DFT results

r²SCAN predicts that Ga3PtSc2 [Fmmm, orthorhombic] has an interband part of Im ε(ω) at a photon energy of 0.5 eV of 60, an interband part of Im ε(ω) at a photon energy of 0.75 eV of 28, an interband part of Im ε(ω) at a photon energy of 1 eV of 15, an interband part of Im ε(ω) at a photon energy of 1.25 eV of 20, an interband part of Im ε(ω) at a photon energy of 1.5 eV of 21 and an interband part of Im ε(ω) at a photon energy of 2 eV of 21.
r2SCAN+U predicts that chromium(IV) oxide (CrO2) [Pnma, orthorhombic] has an interband part of Im ε(ω) at a photon energy of 3 eV of 0.91 and an interband part of Im ε(ω) at a photon energy of 5 eV of 7.9.